r²SCAN+rVV10 predicts that wurtzite Al0.75Sc0.25N with Y on 2.08% of the cation sites (stress-free, one quasi-random Al35Sc12YN48 cell, single domain) has a clamped-ion piezoelectric stress constant e33 of -0.50 C/m2, an ionic contribution to the piezoelectric coefficient e33 of 2.74 C/m2 and a C33 (clamped-ion) of 383 GPa.

rev-vdW-DF2//r²SCAN+rVV10 predicts that the reaction [C6H6N]* + Ru(dmbd)(CO)3 → [C6H6N]Ru(dmbd)(CO)2* + CO (Ru(dmbd)(CO)3 = tricarbonyl(2,3-dimethylbutadiene)ruthenium) at a full inhibitor layer of aniline (bound by aniline → C6H6N* + ½ H2; 1.9 per nm²) on bare Ru(0001) (1.57 nm² cell) (remark: not checked against measurements; from a constrained structure, not a true saddle) has an E_TS relative to the separated reactants of -0.11 eV and an activation energy from the adsorbed state of 0.60 eV.